First-principles data

cubic AuBe$_{2}$ (Fd-3m)
functional: r2SCAN
bulk modulus: 160 GPa

orthorhombic Zn$_{4}$Sb$_{2}$Te$_{3}$ (P222$_{1}$)
functional: r2SCAN+rVV10
energy of formation: -0.33 eV/atom

NaAlSi6O(CN2)4N6 (P21)
functional: PBE0
lowest optical vibration at Γ: 27 cm⁻¹
highest vibration at Γ, with the longitudinal shift: 2414 cm⁻¹

rhombohedral Ca$_{2}$TeBrCl (R3m)
functional: HSE06+D3
energy of formation: -2.23 eV/atom

Bi2ThO4F2 (C2/c)
functional: r2SCAN
energy of formation: -2.66 eV/atom

triclinic La$_{2}$NiTiO$_{6}$ (P-1)
functional: a learned potential, harmonic, on a structure that the potential relaxed and DFT didn't
lowest optical phonon at Γ (negative if imaginary) by a learned potential: 72 cm⁻¹
highest phonon at Γ without the LO shift by a learned potential: 759 cm⁻¹
lowest phonon among the waves that double the cell (negative if imaginary) by a learned potential: 50 cm⁻¹

triclinic CuVF$_{6}$ (010) surface (P-1)
functional: r2SCAN
ionization energy: 7.43 eV

ZrTi3 (Pmmn)
functional: r2SCAN
bulk modulus: 109 GPa

orthorhombic AlTi$_{2}$AsO$_{8}$ (C222)
functional: HSE06
net moment: 0.00 μB/atom

tetragonal ScTi$_{4}$Ni$_{4}$CuGe$_{5}$ (I-4), temperature: 300
functional: Boltzmann equation in PET-MAD, on a structure that the potential relaxed and DFT didn't
share of the lattice thermal conductivity that is tunnelling between modes at 300 K by the Boltzmann equation in a learned potential: 1.98 %
share of the heat-carrying phonons' scattering that is by four-phonon collisions at 300 K by the Boltzmann equation in a learned potential: 2.9 %
free path beyond which half of the heat is carried at 300 K by the Boltzmann equation in a learned potential: 52.1 nm
lattice thermal conductivity along a at 300 K by the Boltzmann equation in a learned potential: 13.94 W/(m K)
lattice thermal conductivity along b at 300 K by the Boltzmann equation in a learned potential: 13.94 W/(m K)
lattice thermal conductivity along c at 300 K by the Boltzmann equation in a learned potential: 14.92 W/(m K)

orthorhombic ScHf$_{2}$Ir$_{2}$PtBiSb$_{2}$ (Imm2)
functional: r2SCAN
shear modulus: 67 GPa
Young's modulus: 173 GPa

orthorhombic Ac$_{3}$SbO$_{3}$ (Pnma)
functional: r2SCAN
density: 8.14 g/cm³
energy above competing phases: 10 meV/atom
cohesive energy: 6.11 eV/atom

monoclinic IrSiS (001) surface (P2$_{1}$/c)
functional: r2SCAN
surface energy: 1.11 J/m2

monoclinic Mg$_{2}$Ga$_{2}$O$_{5}$ (C2/m)
functional: r2SCAN
density: 4.93 g/cm³
energy above competing phases: 46 meV/atom
cohesive energy: 5.06 eV/atom

orthorhombic Sn$_{2}$GeTe$_{3}$ (Pnma)
functional: r2SCAN
energy of formation: -0.17 eV/atom

orthorhombic Er$_{15}$Ga$_{2}$Si$_{14}$ (Immm)
functional: r2SCAN+rVV10
remark: 4f moments left out
net moment: 0.00 μB/atom

hexagonal CuCrS$_{2}$ (P6$_{3}$mc)
functional: r2SCAN+rVV10
net moment: 0.00 μB/atom

hexagonal KNbS$_{2}$ (P-6m2)
functional: G0W0 from r2SCAN
complexity factor of the electrons by G0W0: 6.9
electron mass by G0W0, in the lightest direction: 0.63 mₑ
electron mass by G0W0, in the heaviest direction: 1.15 mₑ
assured complexity factor of the electrons by G0W0: 6.5
assured density-of-states mass of the electrons by G0W0: 2.86 mₑ

tetragonal Pd$_{5}$AgHg$_{2}$ (102) surface (P4/mmm)
functional: r2SCAN
surface energy: 1.31 J/m2

tetragonal TaBO$_{4}$ (I4$_{1}$/a)
functional: r2SCAN
shear modulus: 159 GPa
Young's modulus: 410 GPa

MgZnIn2 (P4/mmm)
functional: r2SCAN+rVV10
energy of formation: -0.01 eV/atom

trigonal Na$_{2}$TlBi$_{3}$ (P-3m1)
functional: r2SCAN+rVV10
volume: 33.2 Å³/atom

monoclinic Mn$_{3}$Al$_{4}$Ge$_{2}$ (13-1) surface (C2)
functional: r2SCAN
surface energy: 1.07 J/m2

rhombohedral BaMn$_{2}$V$_{2}$O$_{8}$ (R-3)
functional: r2SCAN+U
bulk modulus: 72 GPa